| Formula | Symmetry | System | Method | Remark | Result |
|---|---|---|---|---|---|
| Cu₂InAlS₄ (copper indium aluminum sulfide) | I4̄2m | - | evGW@r2SCAN | - | calculated minimum direct energy gap 1.573 eV |
| Cs3KBeBi2 | R3m | - | GGA-PBEsol | - | heat of formation -0.28 eV per atom |
| NiPd3In8 | Pm-3m | - | SCAN+rVV10 | - | heat of formation -0.41 eV per atom |
| CuSiAsO | R3m | - | r2SCAN meta-GGA | without LO-TO splitting | highest Γ-point phonon frequency 924 1/cm |
| Sr₂Tl₃GaP₄ (strontium thallium gallium phosphide) | Cm | - | SOGGA11 | - | heat of formation -0.49 eV per atom |
| Sb₄S₄I₃Cl | Cm | fixed Sb₄Se₄I₃Cl cell | PET-OMat-S+D3(BJ) (machine-learned potential) | - | min. optical phonon freq. at Γ (imag. as negative) 19.74 1/cm |
| Sr2Sb2O7 | Imma | -0.8% biaxial strain in the (001) plane | r2SCAN meta-GGA | - | d_max from O to its first coordination shell 2.019 Å; out-of-plane strain ε⊥ for the (001) orientation 0.521 % |
| CuAl₂AsSe₂ | I4̄m2 | - | GGA-PBEsol | - | atomic volume 21.8 Å³ per atom |
| NaGeAs | R3m | - | PBE0 | - | calculated minimum direct energy gap 1.843 eV |
| TeSbI | P3m1 | - | AFQMC | - | cohesive energy Ec 2.446 eV per atom |
| Ni-Au-Cu compound Ni₂AuCu | C2/m | - | rev-vdW-DF2 | - | near-EF spin polarization -34.90 %; highest spin magnetic moment among all atomic sites 0.358 Bohr magnetons |
| Ca-Mg-Al compound CaMgAl | Imma | - | optB88-vdW | - | DOS within ~0.2 eV of EF 0.593 states/eV per atom |
| Ga₂B₂N₃Sb | R3m | - | HSE06 hybrid DFT | - | atomic volume 11.7 Å³ per atom |
| CdMoF₆ (cadmium molybdenum fluoride) | R3̄ | - | HSE06 hybrid DFT | doubtful: it relaxed to a cell whose proportions differ from the given one's by over 8% | atomic volume 16.7 Å³ per atom |
| magnesium carbodiimide | R3̄m | +0.75% biaxial strain parallel to (0001) | GGA-PBEsol | - | E_strain 0.523 meV/atom; average of the two in-plane principal stresses (tension taken as positive) 1.257 GPa |
| AuReO₄ (gold rhenium oxide) | I4̄ | - | GGA-PBEsol | - | min. optical phonon freq. at Γ (imag. as negative) -65.38 1/cm; orientationally averaged electronic relative permittivity εr,∞ 4.796; direction-averaged n(0) 2.190 |
| CsSrH₂F | P4/mmm | - | DD-PBE0 | - | calculated minimum direct energy gap 5.312 eV |
| K₆AgAuO₂ (potassium silver gold oxide) | P6̄m2 | - | GGA-PBEsol | without LO-TO splitting | highest Γ-point phonon frequency 383 1/cm |
| CN6O | Pnma | at 4 GPa | HSE06+D3(BJ) | - | min. optical phonon freq. at Γ (imag. as negative) 38.59 1/cm |
| Cs-Rb-Au-Bi compound CsRbAuBi | Ama2 | fixed CsKAuBi cell | evGW0@PBEsol | - | calculated minimum direct energy gap 1.665 eV |
| Zr-Nb-W compound ZrNb₂W₃ | P4/mmm | - | HISS | - | c33 348.4 GPa; c44 35.49 GPa; Poisson's ratio (Hill) 0.407; isotropic aggregate VP 4.621 km s⁻¹; S-wave velocity of the polycrystalline material 1.833 km s⁻¹; Debye temperature (elastic) 238.8 K |
| NiCoO2 | R-3m | - | r2SCAN meta-GGA | - | atomic volume 9.4 Å³ per atom |
| BaAu₂P₄ (barium gold phosphide) | Fddd | +2% biaxial strain parallel to (010) | HISS | - | calculated energy gap 0.85 eV |
| BeCd2Zn2Te5 | R3m | - | PET-OMat-S (machine-learned potential) | - | K0 40 GPa |